Computed values

marcasite chromium diantimonide (0 0 1), t_film = 6.3 Å by r2SCAN meta-GGA (remark: not the ground state) -> D(E) averaged from about 0.2 eV below to about 0.2 eV above EF 0.448 states/eV per atom, spin polarization P close to the Fermi level 24.22 %, maximum local spin moment 3.809 μB